DFT results

ScNbSn [P4/nmm] / HSE06 / density of states within about 0.4 eV of the Fermi level 0.668 states/eV per atom / highest zone-centre vibration of the computed cell 237.7 cm⁻¹
ZrCuSn [P-6m2], on the lattice of ZrCuGa / HSE06 / density of states within about 0.4 eV of the Fermi level 0.323 states/eV per atom
AISe [Pmn2$_1$, No. 31] / MS0 / density of states within about 0.4 eV of the Fermi level 0.074 states/eV per atom
Y$_3$PdAg$_2$ [C2/m, No. 12] / HSE06 / density of states within about 0.4 eV of the Fermi level 0.559 states/eV per atom
CoIrPt$_8$ [P4/m, No. 83] / r2SCAN / density of states within about 0.4 eV of the Fermi level 1.127 states/eV per atom / spin polarisation near the Fermi level -8.28 % / highest zone-centre vibration of the computed cell 194.5 cm⁻¹ / largest spin moment on one atom 2.314 μB / energy of mixing from CoPt4 and IrPt4 in the I4/m structure -11.87 meV/atom
Ta$_2$WMoSe$_8$ [P3m1, No. 156] / HSE06 / density of states within about 0.4 eV of the Fermi level 0.287 states/eV per atom
W$_5$MoN$_6$ [P$\bar{6}$2m, No. 189] / r2SCAN / density of states within about 0.4 eV of the Fermi level 0.524 states/eV per atom
BaZn2BiP [F222] / OFR2 / density of states within about 0.4 eV of the Fermi level 0.278 states/eV per atom
Sc$_2$GaS [C2/m, No. 12] / LDA / density of states within about 0.4 eV of the Fermi level 0.429 states/eV per atom
La$_6$Zn$_4$AlGa [I4/mmm, No. 139] / r2SCAN / density of states within about 0.4 eV of the Fermi level 0.870 states/eV per atom
germanium ditelluride [P$\bar{3}$m1, No. 164] / vdW-DF3-opt2 / density of states within about 0.4 eV of the Fermi level 0.636 states/eV per atom
Zr$_6$Ag$_3$Al$_2$In [Cmmm, No. 65] / HSE03 / density of states within about 0.4 eV of the Fermi level 0.682 states/eV per atom / energy of mixing from Zr2AgAl and Zr2AgIn in the P4/mmm structure 9.06 meV/atom
Ni$_6$Ga$_4$AlTl [I4/mmm, No. 139] / rMS-RPBEl / density of states within about 0.4 eV of the Fermi level 0.430 states/eV per atom
SrCaLa$_4$In$_2$N$_2$ [I4/mmm, No. 139] / r2SCAN / density of states within about 0.4 eV of the Fermi level 0.462 states/eV per atom / highest zone-centre vibration of the computed cell 372.3 cm⁻¹
Zr3C2As [P63/mmc] / vdW-DF3-opt1 / density of states within about 0.4 eV of the Fermi level 0.352 states/eV per atom
Ga$_2$Se$_2$Te [C2/m, No. 12] / rev-vdW-DF2 / density of states within about 0.4 eV of the Fermi level 0.515 states/eV per atom
NiZnAs [F$\bar{4}$3m, No. 216] / LAK / density of states within about 0.4 eV of the Fermi level 0.408 states/eV per atom
SrRu$_2$P$_2$ [Fmmm, No. 69] / HSE06 / density of states within about 0.4 eV of the Fermi level 0.240 states/eV per atom / highest zone-centre vibration of the computed cell 426.6 cm⁻¹
MnCu [P4/mmm], on the lattice of MnPd / LDA (VWN) / density of states within about 0.4 eV of the Fermi level 0.769 states/eV per atom / largest spin moment on one atom 3.648 μB
Y$_2$ZnIn [P4/mmm, No. 123] / SOGGA / density of states within about 0.4 eV of the Fermi level 0.673 states/eV per atom
ordered V$_2$Se$_{0.25}$S$_{0.75}$ [I4mm, No. 107] / r2SCAN / density of states within about 0.4 eV of the Fermi level 0.695 states/eV per atom
Ba$_4$Ga$_4$Al$_3$Si [I$\bar{4}$2m, No. 121] / PBEsol+D3(BJ) (remark: doubtful) / density of states within about 0.4 eV of the Fermi level 0.487 states/eV per atom
TaVGe [P4/nmm, No. 129] / TM / density of states within about 0.4 eV of the Fermi level 0.575 states/eV per atom
L12 Ni$_3$In / HSEsol / density of states within about 0.4 eV of the Fermi level 0.297 states/eV per atom / spin polarisation near the Fermi level -14.78 % / largest spin moment on one atom 0.570 μB